First-principles data

r2SCAN+U run on orthorhombic beta-NaVO(PO₄) finished: bulk over shear modulus = 1.71, longitudinal sound speed = 7.23 km/s, transverse sound speed = 4.15 km/s, mean sound speed = 4.61 km/s, Debye temperature = 610 K, minimum lattice thermal conductivity = 1.7 W/(m K)
r2SCAN run on Zn₂Sc₂O₅ (R3m) finished: bulk over shear modulus = 2.90, longitudinal sound speed = 7.19 km/s, transverse sound speed = 3.50 km/s, mean sound speed = 3.93 km/s, Debye temperature = 508 K, minimum lattice thermal conductivity = 1.5 W/(m K)